First-principles data

| crystal | case | theory | remark | result |
|---|---|---|---|---|
| elementary step *MoO2Cl2 + *AlH3 → *AlH3Cl + *MoO2Cl on the Mo(110) surface | - | harmonic transition-state theory on r2SCAN+rVV10//rev-vdW-DF2 | the same calculation in rev-vdW-DF2 missed its lab check on barriers; a bond is so stretched that an adsorbate may be little more than its pieces; only an estimate, as no saddle converged | common logarithm of the rate constant of the back reaction in s⁻¹ per site, at 300 °C and unit coverages -2.0 |
| the reaction cyclo[CCCHCHCH]* → CHCHCHCC* on Si-terminated PtSi(011) (axes b < a < c) | - | harmonic transition-state theory on RPBE//rev-vdW-DF2 | the surface itself rearranges | common logarithm of the rate constant of the back reaction in s⁻¹ at 300 °C -0.6 |
| reaction CCHC* → CHC* + C* on Ru(0001) precovered with 3.9 CN per nm² | 1.02 nm² cell | harmonic transition-state theory on optB88-vdW//rev-vdW-DF2 | the same calculation in rev-vdW-DF2 missed its lab check on clean surfaces' barriers | common logarithm of the rate constant of the back reaction in s⁻¹ per site, at 300 °C and unit coverages 5.8 |
| fragmentation of Ir(211)-bound SiH2OC(CF3)(CHC(CF3)(O)) into SiH2 and hexafluoroacetylacetonate (hfac) adsorbates | hfac: hexafluoroacetylacetonate | harmonic transition-state theory on RPBE//rev-vdW-DF2 | - | common logarithm of the rate constant of the back reaction in s⁻¹ per site, at 300 °C and unit coverages -0.7 |
| bimolecular step Ti(N(CH3)2)2Cl2(ad) + AlI3(ad) → Ti(N(CH3)2)2Cl(ad) + AlClI3(ad) on the Al-terminated γ-TiAl(110) slab | - | harmonic transition-state theory on optB88-vdW//rev-vdW-DF2 | the same calculation in rev-vdW-DF2 missed its lab check on barriers; a bond is so stretched that an adsorbate may be little more than its pieces; only an estimate, as no saddle converged; a reactant or product has no intact minimum | common logarithm of the rate constant of the back reaction in s⁻¹ per site, at 300 °C and unit coverages 2.7 |
| the reaction Al(CH3)2ClI* → Al(CH3)2I* + Cl* on Al-terminated Al3Ti(110) | - | harmonic transition-state theory on r2SCAN+rVV10//rev-vdW-DF2 | the same calculation in rev-vdW-DF2 missed its lab check on barriers; an adsorbate has partly split; a lower path, on which other bonds change too, may exist | common logarithm of the rate constant of the back reaction in s⁻¹ per site, at 300 °C and unit coverages 5.8 |
| surface reaction SiClI* → SiI* + Cl* on the Ni-terminated δ-Ni2Si(100) surface (axes b < a < c) | - | harmonic transition-state theory on optB88-vdW//rev-vdW-DF2 | the same calculation in rev-vdW-DF2 missed its lab check on barriers; a bond is so stretched that an adsorbate may be little more than its pieces | common logarithm of the rate constant of the back reaction in s⁻¹ per site, at 300 °C and unit coverages 7.3 |
| splitting of adsorbed SiI3OH into adsorbed SiI2OH and one iodine adatom on the silicon-terminated (10-11) plane of hexagonal MoSi2 | - | harmonic transition-state theory on RPBE//rev-vdW-DF2 | the surface itself rearranges | common logarithm of the rate constant of the back reaction in s⁻¹ per site, at 300 °C and unit coverages -2.8 |
| Si3H8_ads + Cl_ads → SiH3SiH2SiH2_ads + HCl_ads over IrSi(011) with Si termination (cell axes b < a < c) | - | harmonic transition-state theory on optB88-vdW//rev-vdW-DF2 | the same calculation in rev-vdW-DF2 missed its lab check on barriers; an adsorbate has partly split; only an estimate, as no saddle converged; further bonds break past the saddle | common logarithm of the rate constant of the back reaction in s⁻¹ per site, at 300 °C and unit coverages 3.9 |
| CoH(PF3)2(ads) → Co(PF3)2(ads) + H(ads) on CoSi(100) with mixed Co/Si termination | - | harmonic transition-state theory on r2SCAN+rVV10//rev-vdW-DF2 | the same calculation in rev-vdW-DF2 missed its lab check on barriers; a bond is so stretched that an adsorbate may be little more than its pieces; the energy of spin polarization is rev-vdW-DF2's; the slab's lower magnetic state isn't used | common logarithm of the rate constant of the back reaction in s⁻¹ per site, at 300 °C and unit coverages 10.1 |
| CHOH_ads → COH_ads + H_ads on silicon-terminated tetragonal WSi2(112) | - | harmonic transition-state theory on r2SCAN+rVV10//rev-vdW-DF2 | the same calculation in rev-vdW-DF2 missed its lab check on barriers | common logarithm of the rate constant of the back reaction in s⁻¹ per site, at 300 °C and unit coverages 2.4 |
| elementary step SiBr2I* + * → SiBr2* + I* on TaSi2(10-12) with Si termination | - | harmonic transition-state theory on r2SCAN+rVV10//rev-vdW-DF2 | the same calculation in rev-vdW-DF2 missed its lab check on barriers; the surface itself rearranges | common logarithm of the rate constant of the back reaction in s⁻¹ per site, at 300 °C and unit coverages 8.5 |
| reaction Hacac* → acac* + H* on Ru/Si-terminated CsCl-type RuSi(110) | Hacac: acetylacetone (enol), acac: acetylacetonate | harmonic transition-state theory on RPBE//rev-vdW-DF2 | - | common logarithm of the rate constant of the back reaction in s⁻¹ per site, at 300 °C and unit coverages 8.3; log10 of the reactive uptake coefficient per gas-surface collision at T = 300 °C -14.6 |
| ligand dissociation Rh(CH3NC(CH3)NCH2)(CO)2* → Rh(CO)2* + CH3NC(CH3)NCH2* on the (111) facet of Rh | - | harmonic transition-state theory on RPBE//rev-vdW-DF2 | - | common logarithm of the rate constant of the back reaction in s⁻¹ per site, at 300 °C and unit coverages 7.7 |
| chlorine loss from adsorbed SiCl2I2 (SiCl2I2* → SiClI2* + Cl*) on the Si/Ti-terminated C54-TiSi2(131) slab with bulk axes a < b < c | - | harmonic transition-state theory on RPBE//rev-vdW-DF2 | it probably has a faster way to split | common logarithm of the rate constant of the back reaction in s⁻¹ per site, at 300 °C and unit coverages -1.0; log10 of the reactive uptake coefficient per gas-surface collision at T = 300 °C 0.0 |
| Al(CH3)3* → Al(CH3)2* + CH3* on Al-terminated θ-CuAl2(001) with 21.9 preadsorbed Cu atoms per nm² | 1.46 nm² cell | harmonic transition-state theory on RPBE//rev-vdW-DF2 | the surface itself rearranges; the layer rearranges into a lower form than its reference; an adsorbed state may be short-lived; the layer has a lower arrangement that the search missed; the barrier may be too high, as the path starts above the reactants' lowest state; counts from the reactant's rearranged layer; the top may be too high, as its layer is in a higher form than the reactant's; the layer is metastable; the products may have a lower form, or attract | common logarithm of the rate constant of the back reaction in s⁻¹ per site, at 300 °C and unit coverages 12.3 |
| surface reaction NH3_ads + F_ads → NH2_ads + HF_ads on Al-terminated Al3Ta(110) | - | harmonic transition-state theory on optB88-vdW//rev-vdW-DF2 | the same calculation in rev-vdW-DF2 missed its lab check on barriers | common logarithm of the rate constant of the back reaction in s⁻¹ per site, at 300 °C and unit coverages 9.0 |
| step in which adsorbed NH2 and adsorbed O react to give adsorbed NH and adsorbed OH on Al/Ni-terminated NiAl(110) | - | harmonic transition-state theory on RPBE//rev-vdW-DF2 | - | common logarithm of the rate constant of the back reaction in s⁻¹ per site, at 300 °C and unit coverages 5.4 |
| elementary step CHOH* + * → COH* + H* on NbSi2(10-12) with Si termination | - | harmonic transition-state theory on optB88-vdW//rev-vdW-DF2 | the same calculation in rev-vdW-DF2 missed its lab check on barriers | common logarithm of the rate constant of the back reaction in s⁻¹ per site, at 300 °C and unit coverages 6.5 |
| reaction Sc(Me-amd)Cp2* → ScCp2* + Me-amd* on Al/Sc-terminated Al3Sc(111) | Me-amd: N,N'-dimethylacetamidinate | harmonic transition-state theory on RPBE//rev-vdW-DF2 | only an estimate, as no saddle converged | common logarithm of the rate constant of the back reaction in s⁻¹ per site, at 300 °C and unit coverages 8.9; log10 of the reactive uptake coefficient per gas-surface collision at T = 300 °C -18.3 |
| scission of surface-bound Co(CO)(NO) into surface-bound Co(CO) and NO on Co(0001) | - | harmonic transition-state theory on optB88-vdW//rev-vdW-DF2 | the same calculation in rev-vdW-DF2 missed its lab check on barriers | common logarithm of the rate constant of the back reaction in s⁻¹ per site, at 300 °C and unit coverages 11.2 |
| the reaction Si2H6* → SiH3SiH2* + H* on Si-terminated CoSi2(111) precovered with 3.6 CO per nm² | 1.12 nm² cell | harmonic transition-state theory on RPBE//rev-vdW-DF2 | - | common logarithm of the rate constant of the back reaction in s⁻¹ per site, at 300 °C and unit coverages 3.6; log10 of the probability of reaction per impinging gas molecule at 300 °C, provided the layer does not block it -12.9 |
| the reaction H2O2* → 2 OH* on W(110) | - | harmonic transition-state theory on r2SCAN+rVV10//rev-vdW-DF2 | the same calculation in rev-vdW-DF2 missed its lab check on barriers; no saddle, as the path falls straight to the products; a reactant or product has no intact minimum | common logarithm of the rate constant of the back reaction in s⁻¹ per site, at 300 °C and unit coverages -21.0 |
| reaction OH* → H* + O* on Al-terminated RuAl(100) precovered with 20.5 O per nm² | 1.07 nm² cell | harmonic transition-state theory on optB88-vdW//rev-vdW-DF2 | the same calculation in rev-vdW-DF2 missed its lab check on clean surfaces' barriers; the surface itself rearranges; an adsorbed state may be short-lived; the layer has a lower arrangement that the search missed; the barrier may be too high, as the path starts above the reactants' lowest state; the saddle has no imaginary mode on a rigid slab; may include a further rebuilding of the surface | common logarithm of the rate constant of the back reaction in s⁻¹ per site, at 300 °C and unit coverages -6.4 |